Calculated properties

rev-vdW-DF2 predicts that the band of the Si-O stretch of OH bonded to Si (the lower in wavenumber of 2 such; one mode per cell) at the reacting site after the step O-H* + Hf(NEtMe)4 → O-Hf(NEtMe)3* + HNEtMe on a-SiO2 (4.1 OH/nm²) (1.5 nm² cell) (remark: not checked against measurements; one small patch, and a learned potential made the glass; the product may have lower forms) has a per-cell infrared absorption intensity for light polarized normal to the surface of 4.7 km/mol.